Simulation summary

- SrAuCuGe2 (I-4m2), (100) slab, slab thickness = 4.3 Å: DFT (LDA) mean density of states in a window of roughly ±0.2 eV centred on E_F 0.614 states/eV per atom
- TaTiCo6 (Cmmm): EAM (force field) average volume per atom 12.5 A^3/atom
- CuIn3P2S2 (P-4m2): DFT-PBEsol calculated E_gap (HOMO-LUMO) 0.000 eV
- Sc2Fe3Si (P63/mmc), (10-10) slab, slab thickness = 12.7 Å: DFT-r2SCAN mean density of states in a window of roughly ±0.2 eV centred on E_F 0.727 states/eV per atom, DOS spin polarization near E_F -29.14 %, maximum local spin moment 2.862 Bohr magnetons
- Ti6GaN (R-3), (11-20) slab, slab thickness = 7.7 Å: DFT-PBEsol mean density of states in a window of roughly ±0.2 eV centred on E_F 1.319 states/eV per atom
- ordered SnS1.5Te0.5, Nb incorporated on the Sn sublattice (NbSn) (next to 4 S and 2 Te) in a sheet, 1 out of 12: r2SCAN+D3(BJ) electron work function 5.40 eV
- ZrAu6Ag (C2/m), neutral Au vacancy (next to 1 Ag, 8 Au and 3 Zr), 32-atom cell: r2SCAN+D3(BJ)-ATM mean density of states in a window of roughly ±0.4 eV centred on E_F 0.390 states/eV per atom
- Ba2LaZrO6 (C2/m): HSE12s mean density of states in a window of roughly ±0.4 eV centred on E_F 0.829 states/eV per atom
- Rb2IBrF2 (Cmcm): DFT-PBEsol average volume per atom 27.8 A^3/atom
- Hf2Ti2Cr3N7 (R3m), C substituting for N (site 6 of 7), 4.76% C: PBEsol+DMFT maximum PM-phase persistent d-shell moment 2.183 Bohr magnetons, largest instantaneous d-electron local moment 2.616 Bohr magnetons
- LaPd7 (Fm-3m), Zr incorporated on the La sublattice (ZrLa), 1 out of 4: DFT-r2SCAN lattice parameter a 8.052 Å, average nearest-neighbor distance at the 12-coordinate dopant site 2.769 Å, ΔV/V (per-atom volumes) -1.680 %
- MgTi2Ga2 (P4/mbm), (100) slab, slab thickness = 6.9 Å: DFT-r2SCAN mean density of states in a window of roughly ±0.2 eV centred on E_F 0.824 states/eV per atom